transition state for Si(CH$_3$)$_3$(OCH$_3$) + Si(NH$_2$)$_4$ → Si(CH$_3$)$_3$(NH$_2$) + Si(NH$_2$)$_3$(OCH$_3$) in the gas phase, singlet path; second reactant: a molecular model of an amino group; surface modeled: silicon nitride by ωB97X-D3(BJ) → d(Si–O) of the breaking bond 1.86 Å, Mayer bond index of the breaking Si···O bond 0.64, d(Si–N) of the breaking bond 1.84 Å, Mayer bond index of the breaking Si···N bond 0.79, d(Si–N) of the forming bond 1.98 Å, Mayer bond order of the forming Si-N bond 0.69
3-layer stack of α-In2Se3 (fourfold side down) in AbBcA BcCaB CaAbC stacking, stacking sequence read from the bottom up, capital letters denote anions by DFT (LDA) (remark: not checked against measurements; rough, as the gap is nearly or fully closed) → interlayer spacing between layers 1 and 2 from the bottom (nearest atomic planes) 2.745 Å, interlayer spacing between layers 2 and 3 from the bottom (nearest atomic planes) 2.741 Å
low-density amorphous InGaZnO$_4$ (4.75 g/cm³), O atom (bonded to 2 In and 2 Zn; 3.26 Å from the defect) at interstitial H (charge +1; as a hydroxyl; nearest metals Zn at 2.5 Å, In at 2.6 Å, Zn at 2.6 Å, In at 2.8 Å and In at 3.0 Å) by LAK on r2SCAN geometries (remark: such values missed their lab check; a learned potential made the glass) → ¹⁷O C_Q -1.19 MHz
a-In–Ga–Zn–O with cation ratio In:Ga:Zn = 1:1:4, 12 non-hydroxyl O atoms (those within 4 Å of the defect) at interstitial H (charge +1; as a hydroxyl; nearest metals Zn at 2.3 Å, Zn at 2.4 Å, Zn at 2.4 Å, In at 2.5 Å and Zn at 2.6 Å) by DFT-r2SCAN (remark: not checked against measurements; a learned potential made the glass; includes a lasting rearrangement of the glass; without the cell's charged background, about 0.2 eV higher per unit of positive charge) → initial-state ⟨E$_B$(defect) − E$_B$(no defect)⟩ for the O 1s level of the same atoms 0.07 eV
MoCl$_5$* → MoCl$_4$* + Cl* on I-precovered, Si-terminated Mo$_3$Si(110) (5.2 I/nm²), surface cell area 1.35 nm² by optB88-vdW//rev-vdW-DF2 (remark: the same calculation in rev-vdW-DF2 missed its lab check on clean surfaces' barriers; it binds differently on the clean surface) → E$_{TS}$(covered) − E$_{TS}$(clean), both relative to the gas phase 2.02 eV
an extra Ru atom in amorphous Cu50Ta50, relaxed from the largest voids, mean over sites by PBEsol on r2SCAN geometries (remark: not checked against measurements; a learned potential made the glass; other atoms move most in some hops) → E$_{sol}$ at the saddle point of the easiest hop, referenced to bulk Ru 1.26 eV
O$_2$ as a molecular interstitial in an amorphous In$_2$O$_3$ matrix, at a void-edge site hosting molecular O$_2$ (S = 1) at q = 0, neither O coordinated to a metal by HISS (remark: a learned potential made the glass; not checked against measurements, and a related check on crystals missed; one site in one model) → (0/-1) acceptor level below the conduction band 0.08 eV
4H-silicon carbide, $\mathrm{Ge_{Si}}$-$\mathrm{V_{C}}$ pair, 4H polytype, charge +1, spin 1/2, on the hexagonal site of Si and the quasi-cubic site of C, about Cs symmetry, nucleus: Ge with 3 C at 1.95 to 2.01 Å, part of the defect, 3.12 Å from the atom with the most spin by PBEsol on HSE06 geometries → e²qQ/h of ⁷³Ge -39.9 MHz, Voronoi spin population of the atom 0.136 electrons
α-quartz silica (P3$_2$21), $\mathrm{Ge_{Si}}$-$\mathrm{O_{i}}$ pair, charge -2, C1 symmetry, atom: the defect's O, with 1 Si and 1 Ge as neighbours by HSE06 at r2SCAN's lattice → highest single-atom vibrational wavenumber with all other atoms frozen 745 cm^-1
STHs (O-O peroxide defect, q = +2) in a-In-Ga-O (In/Ga = 1/1), in a few-Å radius around an O site at the VB edge, original nearest neighbors Ga 1.88 Å, In 2.06 Å, In 2.08 Å by DFT-r2SCAN (remark: a learned potential made the glass; not checked against measurements, and a related check on crystals missed; a single hole may be bound too weakly; one site in one model; the holes would rather be in the valence band) → effective two-electron correlation energy (U_eff) 0.32 eV
pristine (110) facet of Mo, ordered monolayer of the phosphonic acid C18H39O3P (R-PO(OH)2 → RPO3H* + ½ H2, R = octadecyl), 3.58 molecules/nm², 1 per cell by rev-vdW-DF2 (remark: not checked against measurements) → grafting energy per molecule from the vapour onto the ungrafted surface (favourable when negative) -4.12 eV, SAM formation energy per area vs the unfunctionalized surface and gas-phase precursor (favorable when negative) -14.7 eV/nm², φ (uncoated substrate) 4.82 eV
adsorbed Mo monomer on C-modified Rh(111) (¼ ML C) by DFT-PBEsol (remark: the added element's arrangement is assumed) → d(ad–C), shortest, most stable site 1.93 Å, perpendicular height over the clean surface's highest atom, in the most favorable site 1.00 Å, q$_{Bader}$ at the most stable adsorption site 1.05 e, adatom local spin magnetic moment, magnitude, by Hirshfeld analysis at the energetically most favorable site 0.26 μB
AlH$_3$⁻ + H$_2$O dissociation channel of gas-phase AlH$_3$(OH$_2$)⁻ (a loose complex of fragments) by ωB97M-V//ωB97X-D3(BJ) (remark: not checked against measurements; the ion is at best metastable; a dipole-bound anion wouldn't show in this basis) → ΔE$_{diss}$(0 K) 0.38 eV
a-In–Ga–Zn–O with cation ratio In:Ga:Zn = 2:1:3, O atom (bonded to 2 In and 1 Ga; 2.95 Å from the defect) at an O vacancy holding one H (charge +1; as H on metal; the missing O was bonded to 1 In, 1 Ga and 2 Zn; nearest metals Ga at 1.8 Å, Zn at 2.0 Å, Zn at 2.4 Å, In at 2.6 Å and Zn at 3.5 Å) by DFT-r2SCAN (remark: not checked against measurements; a learned potential made the glass; without the cell's charged background, about 0.2 eV higher per unit of positive charge; with the core hole its sign may differ) → initial-state oxygen 1s core-electron binding energy minus its mean value in the film without defects -0.25 eV, defect-induced initial-state shift in the O 1s binding energy of the same atom 0.21 eV
clean (111) surface of copper, RuO4 adsorbed on a full inhibitor layer of butanethiol (bound by BuSH → C4H9S* + ½ H2; 6.1 per nm²), 1.48 nm² supercell by transition-state theory on rev-vdW-DF2//r2SCAN+rVV10 (remark: not checked against measurements; the adsorbed precursor is ionized, so this holds only at about one per cell; with estimated vibrations) → Arrhenius desorption activation energy of the intact molecule at 250 °C 0.69 eV, base-10 logarithm of the rate constant for desorption of the intact molecule in s⁻¹ at 150 °C 7.2, base-10 logarithm of the rate constant for desorption of the intact molecule in s⁻¹ at 250 °C 8.8, base-10 logarithm of the rate constant for desorption of the intact molecule in s⁻¹ at 350 °C 9.8
a-HfO$_2$ with a surface OH coverage of 6.7 per nm², reaction [C5H7O2]* + HfCp2Me2 → Me* + [C5H7O2]Hf(C5H5)2Me* (HfCp2Me2 = bis(cyclopentadienyl)dimethylhafnium) at a full inhibitor layer of acetylacetone (enol) (bound by Hacac + OH* → C5H7O2* + H2O; 3.3 per nm²), 1.19 nm² slab cell, gas phase at 10 Pa by transition-state theory on optB88-vdW//r2SCAN+rVV10 (remark: not checked against measurements; a higher saddle may lie on the way; a product has no bond to the surface, and might desorb; an unconfirmed saddle; one patch of a glass that a learned potential made; the product can fall back, so it assumes a further step that takes 1 s; with estimated vibrations) → log10 of the site-normalized net reaction rate in s⁻¹ at 150 °C, with competing channels neglected -14.3, log10 of the site-normalized net reaction rate in s⁻¹ at 250 °C, with competing channels neglected -13.1, log10 of the site-normalized net reaction rate in s⁻¹ at 350 °C, with competing channels neglected -13.5
free-standing 2H-MoS$_2$ monolayer with Cr at the S site by DFT-HSE06 (remark: such values missed their lab check) → (+1/0) donor level above the valence band 0.57 eV, donor ionization energy (+1/0) 1.65 eV, CTL (+1/0) w.r.t. vacuum -5.80 eV, acceptor ionization energy (0/-1) 1.54 eV, (0/-1) acceptor level below the conduction band 0.69 eV, CTL (0/-1) w.r.t. vacuum -4.84 eV
aqueous oxidation of the Si-Si bond of Si(SiH3)(OH)2-SiH3 (a cluster model of silicon) by H2O2 with H3O⁺, 1 mol dm⁻³ preassociated etchant, 3 further water molecules treated explicitly, oxidation in more than one elementary step by ωB97M-V/SMD//B3LYP-D4 (remark: this method missed its lab check; the change with temperature is unreliable) → Gibbs energy of activation at 80 °C taken as the largest increase from the reactants or any preceding minimum 101.3 kJ mol⁻¹, common logarithm of the transition-state theory (TST) rate per bond per second with 1 molar pre-associated etchant at 80 °C -2.1
gas-phase reaction HfCp2(OtBu)2 → HfCp2(OH)(OtBu) + Me2C=CH2 by PBE0-D3(BJ) (remark: not checked against measurements) → one-step enthalpy of the transition state relative to the reactants at 298 K 245.3 kJ mol⁻¹, entropy of activation at 298 K and 1 bar (one step) -1 J/(mol K)
a-In–Ga–Zn–O with cation ratio In:Ga:Zn = 1:3:6, Zn atom (with a share of the trapped electrons; neighbours O at 1.89 and 1.97 Å; nearest metal Ga at 2.37 Å; 2.52 Å from the defect) at an O vacancy holding one H (charge -1; as H on metal; the missing O was bonded to 2 Ga and 1 Zn; nearest metals Ga at 1.8 Å, Zn at 2.0 Å, Ga at 2.4 Å, Zn at 2.5 Å and Zn at 3.1 Å) by DFT-r2SCAN (remark: such values missed their lab check; a learned potential made the glass; it may ionize in a larger cell; metals trap two of the electrons, and in HSE06 such forms are almost never as stable as charge +1) → ⁶⁷Zn C_Q 49.9 MHz, quadrupolar asymmetry 0.39
2L WS$_2$ (R-type, AbA BcB → AbA CaC sliding), 0.5 GPa out-of-plane compression, bottom-to-top site notation, anions capitalized by rev-vdW-DF2 (remark: the same calculation in r2SCAN+rVV10 missed its lab check; sensitive to the choice of valence shells) → width of a shear stacking boundary according to the Frenkel-Kontorova model 3.84 nm
amorphous ternary oxide containing indium and zinc in a mole ratio of 1 to 1, O atom (bonded to 3 In and 1 Zn; 3.53 Å from the defect) at interstitial H (charge +1; as a hydroxyl; nearest metals In at 2.6 Å, Zn at 2.6 Å, In at 2.7 Å, In at 2.9 Å and In at 3.0 Å) by HSE06 on r2SCAN geometries (remark: such values missed their lab check; a learned potential made the glass; includes a lasting rearrangement of the glass) → ¹⁷O C_Q 3.35 MHz
Ta (Im-3m), free-standing 0.65 nm diameter [100] nanowire, 6 atoms per repeat, 300 K, current along the wire by PBEsol on rescaled r2SCAN geometries (remark: not checked against measurements) → ballistic conductance 7.35 G₀, ballistic conductance per unit cross-sectional area 1.76 ×10¹⁵ S/m², ballistic conductance per unit area normalised by its bulk value 0.952, (σ/τ)/(σ/τ)_bulk at equal constant τ 0.893
[PtCl2(OH)3(H2O)]- (solvent: water), octahedral coordination, spin singlet by ωB97M-V/SMD//B3LYP-D4 with no outer waters → HOMO level -9.631 eV, energy of the lowest unoccupied molecular orbital (which may be diffuse) -0.039 eV, solvation energy from a continuum solvent model -295.4 kJ mol⁻¹, μ (center-of-mass origin) 8.00 D
O$_2$_i molecule in a-In-Ga-Zn-O at an In:Ga:Zn atomic ratio of 1:2:1, at a void-edge site hosting molecular O$_2$ (S = 1) at q = 0, neither O coordinated to a metal by DD-PBE0 (remark: a learned potential made the glass; not checked against measurements, and a related check on crystals missed; one site in one model) → effective two-electron correlation energy (U_eff) 0.47 eV
BuNH2 adsorbed on diamond(100)-(2×1), with one H on each dimer atom, associative (non-dissociative) adsorption at 0.99 nm⁻² by r2SCAN+rVV10 → closest nonbonded H···H contact between adsorbate and surface 2.25 Å
Si(100)(2×1) saturated with one NH$_2$/H pair per dimer (all NH$_2$ on one side of the row), reaction Si-H* + SiMe3(NMe2) → Si-NMe2* + SiHMe3 (SiMe3(NMe2) = (dimethylamino)trimethylsilane), 1.18 nm² supercell by r2SCAN+rVV10 (remark: not checked against measurements) → reaction energy before product desorption, relative to the separated reactants -0.24 eV, reaction energy between isolated reactants and isolated products 0.07 eV, byproduct desorption energy, E$_{des}$ 0.30 eV
Cu2O(100) with 5.6 bridging OH per nm² (a model of copper's native oxide), reaction pyridine → C5H4N* + H* (by C-H scission), 1.43 nm² cell, gas at 10 Pa by transition-state theory on r2SCAN+rVV10 (remark: this method missed its lab check on sticking probabilities; a by-product's leaving isn't counted; the product can fall back, so it assumes a further step that takes 1 s) → log10 of the site-normalized net reaction rate in s⁻¹ at 150 °C, with competing channels neglected -8.8, log10 of the site-normalized net reaction rate in s⁻¹ at 250 °C, with competing channels neglected -8.6, log10 of the site-normalized net reaction rate in s⁻¹ at 350 °C, with competing channels neglected -9.1, log10 of the site-normalized net reaction rate in s⁻¹ at 450 °C, with competing channels neglected -9.5
amorphous Si$_3$N$_4$, surface groups: 4.3 NH$_2$/nm² + 4.3 NH/nm², reaction N-H* + MoO2Br2 → N-MoO2Br* + HBr at a full inhibitor layer of acetic acid (bound by AcOH + NH2* → C2H3O2* + NH3; 4.3 per nm²), 1.16 nm² slab cell, gas phase at 10 Pa by transition-state theory on optB88-vdW//r2SCAN+rVV10 (remark: not checked against measurements; its edge-sharing tetrahedra may be unusually reactive; one patch of a glass that a learned potential made; the slab has a lower form; with estimated vibrations) → log10 of the site-normalized net reaction rate in s⁻¹ at 250 °C, with competing channels neglected -5.1, log10 of the site-normalized net reaction rate in s⁻¹ at 400 °C, with competing channels neglected -4.1, log10 of the site-normalized net reaction rate in s⁻¹ at 550 °C, with competing channels neglected -3.4
the reaction CH3OH* → CH3* + OH* on Al/Sc-terminated Al3Sc(111) by optB88-vdW//rev-vdW-DF2 (remark: not checked against measurements) → reaction energy relative to isolated adsorbed species, without coadsorbate interactions -1.55 eV
reaction AlCl2(NH3)(g) + e⁻ → AlCl(NH3)⁻(g, weakly bound fragment complex) + Cl(g) by CCSD(T)//ωB97X-D3(BJ) (remark: not checked against measurements) → thermochemical threshold at 0 K 3.82 eV
gas-phase reaction GeBr4 + NH3 → GeBr3(NH2) + HBr by CCSD(T)//PBE0-D3(BJ) (remark: not checked against measurements; the barrier from the reactants' complex may be much higher) → one-step activation enthalpy at 298 K relative to the separated reactants 68.5 kJ mol⁻¹